Calculated properties

PET-OMat-S (machine-learned potential) run on CoNiPt6Si8 (Cm, no. 8) finished: shear modulus (Hill average) = 68.84 GPa, Young's modulus (Hill average) = 182.7 GPa, highest zone-centre vibration of the computed cell = 435.5 cm⁻¹, energy of mixing from NiPt3Si4 and CoPt3Si4 in the Pm structure = 0.442 meV/atom, Poisson's ratio (Hill average) = 0.327, longitudinal speed of sound in a polycrystal = 4.963 km/s
DFT-PBEsol run on SnGe3Te4 (Cm, no. 8), neutral Vac_Sn, 32-atom cell, from the pure elements finished: defect formation energy = 0.76 eV
DFT-PBE run on Ga2AlP2As(11-20) surface (P3m1, no. 156), 5.9 Å film finished: electron affinity = 4.89 eV
DFT-PBEsol run on GeSiO4 (P-421m), (100) surface, 8.6 Å film finished: surface energy = 1.18 J/m2
DFT-PBE run on ScGaO3 (R-3, no. 148) (remark: doubtful: it includes the strain energy of another functional's geometry) finished: energy of formation = -2.60 eV/atom
EAM (force field) run on fcc Cu(110) surface, 3.8 Å film finished: surface energy = 1.50 J/m2; vs lab value: Cu (Fm-3m): mean surface energy 1.67 J/m² (near melting point)
DFT (LDA) run on α-Zr (P6_3/mmc, no. 194), Hf_Zr, 6.25% Hf finished: density of states within about 0.4 eV of the Fermi level = 1.140 states/eV per atom
DFT (LDA) run on demicheleite-(I) (BiSI), P_S, 1 in 8 (remark: doubtful: it includes the strain energy of another functional's geometry) finished: substitution energy = 2.12 eV
r²SCAN+rVV10 run on IrCoGeSi (P21) finished: computed band gap = 0.00 eV
DFT-PBE run on IrRh5(100) surface (C2/m, no. 12), 19.9 Å film finished: work function = 5.11 eV
PET-OMAD-S (machine-learned potential) run on SnPbPCl (P2/m, no. 10) finished: shear modulus (Hill average) = 19.24 GPa, Young's modulus (Hill average) = 50.65 GPa, highest zone-centre vibration of the computed cell = 242.6 cm⁻¹, Poisson's ratio (Hill average) = 0.316, longitudinal speed of sound in a polycrystal = 3.388 km/s, transverse speed of sound in a polycrystal = 1.756 km/s
DFT-PBE run on WMoN2 (Imm2) finished: lattice constant a = 2.871 Å, lattice constant b = 5.750 Å, lattice constant c = 4.973 Å, density = 12.45 g/cm³, mean distance to the nearest neighbour = 2.171 Å, shortest distance between two atoms = 2.171 Å
RPBE run on Y2TaNbO8 (C2, no. 5), neutral Nb_Y (site 2 of 2), 24-atom cell, from the pure elements (remark: doubtful: it includes the strain energy of another functional's geometry) finished: defect formation energy = 5.35 eV
HSE06@PBE run on PbF2 (R-3m, no. 166), neutral Vac_Pb, under -3% of biaxial strain in the (111) plane, 24-atom cell finished: computed widest gap near the Fermi level = 3.057 eV, computed gap between filled and empty levels = 2.156 eV; vs lab value: undoped PbF2 (phase not stated): band gap 5.8 eV (300 K)
PET-OMat-S+D3(BJ) (machine-learned potential) run on SrSbSe3 (R-3, no. 148), ultrathin sheet, 1 layer finished: cleavage energy = 0.27 J/m2
PW91 run on Mo3Se2S4, sheet (remark: doubtful: it includes the strain energy of another functional's geometry) finished: energy of mixing from MoSe2 and MoS2 as such sheets = -2.437 meV/atom
PET-MAD-S 1.6 (machine-learned potential) run on Al3GaP4 (P-43m, no. 215) finished: volume = 20.5 Å³/atom
MACE-MPA-0 (machine-learned potential) run on Mg2CdZnO4 (Pm, no. 6) finished: volume = 13.3 Å³/atom
DFT (LDA) run on NbAs2 (C2/m), (100) surface, 12.1 Å film finished: surface energy = 1.78 J/m2
RPBE run on Ti2PtPdSi2(100) surface (Pmn2_1, no. 31), 5.7 Å film finished: computed band gap = 0.00 eV
WC run on AuIn4 (Ccce), (110) surface, 11.1 Å film (remark: doubtful: it includes the strain energy of another functional's geometry) finished: surface energy = 0.63 J/m2
rev-vdW-DF2 run on SnGeSe2 (P2_1/m, no. 11), ultrathin sheet, 1 layer finished: hole mass (harmonic mean over directions) = 0.243 m_e
DFT-r2SCAN run on TaNbN (P31m, no. 157), C_N (site 2 of 2), 1 in 9 finished: density of states within about 0.4 eV of the Fermi level = 0.349 states/eV per atom
HSE06@PBE run on corundum-type In2O3 (R-3c), (0001) surface, 7.2 Å film finished: computed band gap = 3.01 eV; vs lab value: bulk In2O3 (corundum type, R-3c): band gap 3.0 eV (approximate)